Q: What does HSE06 hybrid DFT give for TiPSe (Immm)?
A: The near-Fermi-level density of states (DOS, window half-width ≈ 0.2 eV) is 0.116 states/eV per atom.

Task: estimate the PBEsol+DMFT result for Ni2PdSi2 (P4/mbm).
Answer: maximum PM-phase persistent d-shell moment 0.000 Bohr magnetons, maximum short-time (τ = 0) d-shell moment 0.941 Bohr magnetons and mass enhancement m*/m 1.079

Q: What does DFT (PBEsol) give for HfZrSn2O8 (Immm)?
A: The one-third of the trace of the high-frequency dielectric tensor is 4.690 and the isotropically averaged refractive index n(λ → ∞) is 2.166.

Task: estimate the DFT-LDA result for tetragonal Fe4Al3 (I4/mmm).
Answer: magnetic moment 1.11 μB per atom